ZrCd$_3$ (Pm$\bar{3}$m), (111) surface plane, 12.5-Å-thick slab / TM (remark: doubtful: it includes the strain energy of another functional's geometry) / γ$_{surf}$ 1.4 J/m2
Cd4HgTe5 (Cm) / vdW-DF3-opt2 (remark: doubtful: it includes the strain energy of another functional's geometry) / formation energy per atom -0.3 eV per atom
Hf$_2$AlGe$_4$ (P$\bar{4}$m2) / PBEsol / near-Fermi-level density of states (DOS, window half-width ≈ 0.4 eV) 0.260 states/eV per atom / shear modulus (VRH average) 62.66 GPa / E$_{Hill}$ 158.0 GPa / second-order elastic constant C$_{11}$ 177.3 GPa / second-order elastic constant C$_{12}$ 100.7 GPa / second-order elastic constant C$_{13}$ 74.06 GPa
Rb$_2$ThAg$_2$Se$_4$ (C2/m), neutral Se-on-Ag antisite (Se$_{Ag}$), supercell size: 27 atoms / r²SCAN / mean radial displacement of the defect's first coordination shell (positive outward) 0.166 Å / largest host-atom relaxation distance 1.091 Å
PtNi$_2$Si$_3$ (R3m), Si-site Al (Al$_{Si}$) (site 1 of 3), 1-in-12 replacement / r²SCAN / near-Fermi-level density of states (DOS, window half-width ≈ 0.4 eV) 0.381 states/eV per atom
Au3AgSn2 (Cmcm), (010) surface, 7.6 Å film / r²SCAN+SOC (remark: doubtful: it includes the strain energy of another functional's geometry) / γ$_{surf}$ 0.7 J/m2
Cs$_2$RbNbOF$_5$ (I4mm) / PBEsol / formation energy per atom -2.8 eV per atom
La$_5$Ir$_2$ (C2/c), (001) surface plane, 10.9-Å-thick slab / MS1 (remark: doubtful: it includes the strain energy of another functional's geometry) / γ$_{surf}$ 0.9 J/m2
Cd$_{10}$SSe$_5$Te$_4$ (P1), Te-site As (As$_{Te}$) (site 1 of 4), 1-in-8 replacement / r²SCAN0 (remark: doubtful: a missing or small moment may come from starting with too little spin, or none) / theoretical largest gap near E$_F$ 1.013 eV / cell spin magnetic moment 0.000 μ_B / maximum local spin moment 0.000 μ_B
PdAuCuSn$_2$, (11$\bar{2}$0) thin film, film thickness ~9 Å, plane indexed on the ordered lattice / HSEsol / E$_{vac}$ − E$_F$ 4.6 eV
NaGaAs (C2/m), (001) surface plane, 21.3-Å-thick slab / TASK / valence band maximum below the vacuum level 2.3 eV
Ti5Ge3 (P63/mcm), Au substituting for Ge, 1 in 12 / r²SCAN / lattice parameter along the a axis 7.564 Å / lattice constant c 5.217 Å / mean dopant–neighbour distance over the 11 closest atoms 2.790 Å / relative variation of the volume per atom 0.799 %
K$_2$NaCdF$_6$ (I4/m) / PBEsol / lowest zone-center optical phonon frequency (negative if imaginary) -39.71 cm⁻¹
Ge3SSe5 (P31m) / rev-vdW-DF2 / second-order elastic constant C$_{44}$ 8.82 GPa / highest Γ-point phonon frequency of the simulation cell 301.2 cm⁻¹ / Poisson's ratio (Voigt–Reuss–Hill average) 0.297
NaScTiSnO$_6$ (R3) / MACE-MPA-0 (machine-learned potential) / ΔH$_{mix}$ relative to NaScTi$_2$O$_6$ (R3) and NaScSn$_2$O$_6$ (R3) -3.853 meV atom⁻¹
KRuPb$_2$O$_6$ (P2$_1$/c) / MACE-MPA-0 (machine-learned potential) (remark: doubtful) / lowest zone-center optical phonon frequency (negative if imaginary) -25.76 cm⁻¹